Computed values

r2SCAN meta-GGA run on low-density amorphous InGaZnO₄ (5.53 g/cm³), O atom (neighbours Ga at 1.80 Å (which has 3 O), Zn at 2.20 Å (5 O), In at 2.22 Å (5 O), In at 2.40 Å (6 O); 2.51 Å from the defect) at an O vacancy (charge +2; the missing O was bonded to 2 In, 1 Ga and 1 Zn; nearest metals Ga at 2.2 Å, In at 2.3 Å, In at 2.6 Å, Zn at 3.7 Å and Zn at 3.7 Å) (remark: such values missed their lab check; a learned potential made the glass; includes a lasting rearrangement of the glass) finished: ¹⁷O quadrupole coupling constant (C_Q) = 5.47 MHz, asymmetry ηQ of the quadrupole coupling tensor = 0.26